DFT results

trigonal Ce₂Na₃Th (P3̄m1, No. 164)
functional: DFT (r2SCAN)
remark: the magnetic order is undecided
magnetic moment per atom: 0.5 Bohr magnetons per atom

Li2WO4 (I-42d)
functional: DFT (r2SCAN)
magnetic moment per atom: 0.0 Bohr magnetons per atom

Ca4Mg4Fe3H22 (P-43m)
functional: DFT (r2SCAN)
magnetic moment per atom: 0.0 Bohr magnetons per atom

trigonal BiCuTe₂ (P3̄m1, No. 164)
functional: r2SCAN+rVV10
magnetic moment per atom: 0.0 Bohr magnetons per atom